Calculated properties

Task: estimate the PET-OMat-S (machine-learned potential) result for monoclinic CoCu₇Al₂ (Pm).
Answer: bulk elastic modulus 131 GPa

Q: What does PBEsol give for monoclinic Ca₈Mg₂Rh (C2/m)?
A: The bulk elastic modulus is 24 GPa.

Q: What does MACE-MPA-0 (machine-learned potential) give for monoclinic Sr₂HfBiO₆ (P2₁/c)?
A: The bulk elastic modulus is 127 GPa.

Q: What does PBEsol give for Zr2TiVC4 (R3m)?
A: The bulk elastic modulus is 258 GPa.

Q: What does PET-OMat-S (machine-learned potential) give for tetragonal Ru₆RhAl₇ (P4/mmm)?
A: The bulk elastic modulus is 194 GPa.

Q: What does SevenNet-0 (machine-learned potential) give for tetragonal Pd₄NiAl₅ (P4/mmm)?
A: The bulk elastic modulus is 152 GPa.

Q: What does PET-OMat-S+D3(BJ) (machine-learned potential) give for monoclinic As₄TeS₅ (Cm)?
A: The bulk elastic modulus is 32 GPa.

Task: estimate the PET-OMat-S (machine-learned potential) result for rhombohedral HfTa₃Sb₄ (R3).
Answer: bulk elastic modulus 131 GPa